According to optB88-vdW, the (010) facet of beta-platinum(II) iodide (12.8-Å-thick slab) has a calculated band-gap energy of 0.43 eV.

At the r²SCAN level, Li6La2C2SeS (Cm) shows a calculated band-gap energy of 1.97 eV.

At the HSE level, the (11-20) surface of KO3Br (R3m) (11.8 Å film) shows a calculated band-gap energy of 5.61 eV.

According to HSE06@PBE, the (0001) facet of hexagonal lanthanum oxide (P-3m1, no. 164) (6.0-Å-thick slab) has a calculated band-gap energy of 5.37 eV. Experiment gives bulk La2O3 (P-3m1) a band gap of 5.4 eV.

At the GGA-PBE level, Nb2Ti3N5 (Immm, no. 71) shows a calculated band-gap energy of 0.00 eV.

According to HSE, an isolated sheet of Si3H (F substituted for the outermost H atoms) has a calculated band-gap energy of 1.59 eV.

According to r2SCAN+D4, Al6GaLuO12 (R3, no. 146) has a calculated band-gap energy of 5.39 eV.

According to HSE06@PBE, GaLiAsI (R3m, no. 160) has a calculated band-gap energy of 1.24 eV.